Formula  System  Method  Remark  Result
low-cristobalite SiO2(101) (single-silanol coverage: 4.9 nm⁻²)  band of the O-H stretch of OH bonded to Si (one mode per cell) at the reacting site before the step O-SiH3* + H2O → O-SiH2(OH)* + H2 (earlier: SiH3(NiPr2) binds at O-H and loses NiPr2 as HNiPr2), 1.6 nm² per periodic cell  DFT (PBEsol)  not checked against measurements; rough, from few k-points  infrared band strength per cell, summed over the two in-plane axes 440 km/mol
Cl/Si(001)-(2×1) (fully covered apart from the reacting sites)  band of the Si-Se stretch of SeH bonded to Si (mixed with the motion of the slab's own bonds; one mode per cell) at the reacting site after the step H2Se(g) → SeH* + H* (at the two atoms of one dimer (bare Si and bare Si)), 2.4 nm² per periodic cell  DFT (PBEsol)  not checked against measurements; the product may have lower forms  infrared intensity I⊥ (per cell, field perpendicular to the surface plane) 4.7 km/mol